DFT results

formula	theory	closest atomic contact across the interface [Å]	interface dipole [eV]
TiSi (210)/CaO (100) junction	r2SCAN+rVV10	2.08	3.01